We ran GGA-PBE on substitutional arsenic on the nitrogen site in Al1 N1 (1 out of 18) (remark: doubtful: it includes the strain energy of another functional's geometry) and found that its substitutional energy is 5.26 eV.